According to HSE12s, the (100) surface of Cs2RbI3 (cesium rubidium iodide) (Immm) (5.3 Å film) has an electron affinity χ of 1.46 eV.

At the LDA level, the (100) surface of ordered Mg0.4Cd0.6Se0.4Te0.6 (Imm2) (4.5 Å film) shows an electron affinity χ of 3.66 eV.

According to r2SCAN+D3(BJ), the (10-10) surface of α-uranic oxide (P-3m1) (16.3 Å film) has an electron affinity χ of 5.74 eV.

According to TASK, a sheet of TeO3 (C2/m) (1 layer) has an electron affinity χ of 5.72 eV.